Calculated properties

optB88-vdW//rev-vdW-DF2 run on the reaction C2H4* → CH2CH* + H* on Ru(10-11) (remark: the same calculation in rev-vdW-DF2 missed its lab check) finished: activation barrier from the adsorbed reactant = 0.41 eV, energy of the transition state relative to the gas-phase reactant = -1.10 eV
r²SCAN+rVV10 run on NH₃ adsorbed on GaN(0001) with 3/4 ML F (three F per four top Ga atoms), non-dissociative adsorption, θ = 0.95 nm⁻² (remark: not checked against measurements; the slab has an unscreened polarization field; a bond of the surface opens) finished: adsorption energy (negative if bound) = -2.56 eV
PBEsol ΔSCF on r²SCAN+rVV10 geometries run on monoclinic HfO₂(1̄11) hydroxylated to 2.3 bridged and 2.3 terminal OH groups/nm², surface O atom (bonded to H and Hf, and to Si of the adsorbate; donating an H bond to Cl; 0.1 Å above the adsorbate-free surface's top heavy atom) beside reacted SiCl4 (split into Cl3Si (on Hf and O) and Cl (on Hf)), adsorbate coverage of 0.76 per nm² (remark: its lab check passed, but had no case like this; other products may be lower) finished: core-level O 1s binding energy (from the vacuum level of the adsorbate-free surface, calibrated to one measured line) = 537.78 eV, core-level O 1s binding-energy shift (relative to the substrate's own line) = 2.44 eV
HSE06 on r²SCAN geometries run on InGaZnO₄ in the amorphous phase, In atom (bonded to 5 O; 3.81 Å from the defect) at an O vacancy (charge +2; the missing O was bonded to 1 Ga and 2 Zn; nearest metals Zn at 2.0 Å, Zn at 2.0 Å, Ga at 2.6 Å, Ga at 2.9 Å and In at 3.7 Å) (remark: such values missed their lab check, which had only other elements; a learned potential made the glass; includes a lasting rearrangement of the glass; the sign means little, as η is near 1) finished: quadrupole coupling C_Q of ¹¹⁵In = 249 MHz
HSE06 ΔSCF on r²SCAN+rVV10 geometries run on amorphous SiO₂ with 4.1 OH groups/nm², surface O atom (bonded to Si, and to C of the adsorbate; accepting an H bond from O; 0.4 Å below the adsorbate-free surface's top heavy atom) beside reacted CH2 (turned into CH3 (with H from the slab, on O)), adsorbate coverage of 0.69 per nm² (remark: its lab check passed, but had no case like this; one small patch, and a learned potential made the glass; the surface is metastable, as it has a lower form; other products may be lower) finished: core-level O 1s binding energy (from the vacuum level of the adsorbate-free surface, calibrated to one measured line) = 538.64 eV, core-level O 1s binding-energy shift (relative to the substrate's own line) = 0.47 eV
rev-vdW-DF2//r²SCAN+rVV10 run on hydrogen-covered silicon (001)-2×1 surface with its in-plane lattice parameter changed by +3.0%, reaction SiCl2(g) + H* → SiHCl2* (insertion in a surface bond) at a surface Si atom, lateral cell area of 2.51 nm² (remark: not checked against measurements) finished: activation barrier (from the adsorbed state) = 0.70 eV, transition-state energy (relative to the separated reactants) = 0.07 eV, reverse barrier = 1.83 eV, overall barrier (largest rise from any state to a later one) = 0.70 eV
harmonic transition-state theory on optB88-vdW//rev-vdW-DF2 run on CHCHC(O)CCHC* dissociation to CCHC(O)CCHC* + H* at the (110) surface of molybdenum (remark: the same calculation in rev-vdW-DF2 missed its lab check on barriers) finished: log10 of the forward rate constant in s⁻¹ (200 °C) = 4.5, log10 of the forward rate constant in s⁻¹ (300 °C) = 6.1, log10 of the forward rate constant in s⁻¹ (400 °C) = 7.1, log10 of the backward rate constant in s⁻¹ (300 °C, per site at unit coverages) = 3.5
r²SCAN with HSE06 band edges run on tetragonal TiBaO₃, B_O defect, Wyckoff 1b site with 2 Ti neighbours, mean distance 2.05 Å, under the most favourable growth conditions, Δμ_B = -0.75 eV and Δμ_O = -4.61 eV relative to the elemental phases (remark: the perfect host is probably unstable at 0 K; not checked against measurements) finished: formation energy with Fermi level at valence band top (charge -1) = 7.69 eV, formation energy with Fermi level at valence band top (charge -3) = 14.17 eV
r²SCAN run on sodium chloride NaCl (space group Fm3̄m, cubic), cleavage along the (100) plane, both surfaces Na–Cl terminated, initial interplanar distance 2.80 Å at the cleavage plane finished: traction (at a rigid opening of 0.15 Å) = 2.12 GPa, traction (at a rigid opening of 0.3 Å) = 3.08 GPa, traction (at a rigid opening of 0.45 Å) = 3.51 GPa, traction (at a rigid opening of 0.6 Å) = 3.10 GPa, traction (at a rigid opening of 0.8 Å) = 2.19 GPa, traction (at a rigid opening of 1.05 Å) = 2.19 GPa
optB88-vdW//rev-vdW-DF2 run on CH₃CH(CH₃)NH₂ adsorbed on the Ni/Si termination of NiSi(111) (remark: the same calculation in rev-vdW-DF2 missed its lab check on binding energies) finished: harmonic free energy of adsorption at 10 Pa (200 °C) = -0.27 eV, harmonic free energy of adsorption at 10 Pa (300 °C) = -0.01 eV, harmonic free energy of adsorption at 10 Pa (400 °C) = 0.25 eV
ωB97M-V/SMD//B3LYP-D4 with 12 explicit outer waters run on equilibrium in water between reactants [SiO(OH)₃]⁻ + C₂H₅NO₂ and products [Si(C₂H₃NO₂)(OH)₃]⁻ + H₂O, ligand, in any protonation state: acetohydroxamate (remark: not checked against measurements, and ωB97M-V/SMD's mean absolute error on binding constants is 1.8 log units) finished: log10 of the equilibrium constant at 25 °C = 0.1, standard Gibbs energy of reaction at 25 °C = -0.4 kJ/mol
r²SCAN run on W (space group Im3̄m, cubic), W-site Cd at the energy barrier top for 1/2[11̄1] shear on (110) (remark: not checked against measurements; the reference site may not be converged) finished: segregation energy (on the site nearest the fault plane, negative if bound) = -0.965 eV, change in the fault energy per 1% of sites (estimated for a dilute random solution) = -44.1 mJ/m²